Formula & Case & Theory & Remark & Result \\
\hline
CHNH₂ dissociation into NH₂ and CH on the Si-terminated (011) surface of PtSi (lattice axes b < a < c) & - & rev-vdW-DF2 & - & length of the breaking C-N bond in the transition state 2.24 angstrom; ν_imag of the transition state (magnitude, slab frozen) 326 1/cm; net atomic Bader charges summed over the adsorbate in the transition state -1.27 e; zero-point energy correction to the forward activation energy -0.09 eV \\
Ru(0001), with a quarter layer of O in hcp hollows (2×2) & reaction Pt(MeCp)Me3 → Pt(MeCp)Me2* + Me* (dissociative adsorption), 1.01 nm² cell & transition-state theory on rev-vdW-DF2//r²SCAN+rVV10 & r2SCAN+rVV10 missed its lab check on barriers; a higher saddle may lie on the way & log10 k_ads→TS (k in s⁻¹) at 100 °C 5.5; log10 k_ads→TS (k in s⁻¹) at 200 °C 7.1; log10 k_ads→TS (k in s⁻¹) at 300 °C 8.1; log10 k_ads→TS (k in s⁻¹) at 400 °C 8.8 \\
anatase TiO₂:In,Li (1 In replacing Ti, 1 interstitial Li, 8-formula-unit cell) & lowest-energy configuration found, zero stress, space group Cm, ideal anatase axes with a ≤ b & DFT-PBEsol & not checked against measurements; the cell is polar, so this may be a frozen ferroelectric's response; includes local shifts around the defects & ionic dipole moment per unit volume from formal charges 4.8 μC/cm² \\
one H sitting in an O vacancy of amorphous In-Ga oxide having In:Ga = 1:1 & In-bound H in charge state -1, bond length 1.80 Å, min. H···O separation 2.64 Å & DFT-r2SCAN & a learned potential made the glass; this method's wavenumbers just missed their lab check & frequency of the highest harmonic H mode 1508 1/cm; q_Bader(H) -0.44 e \\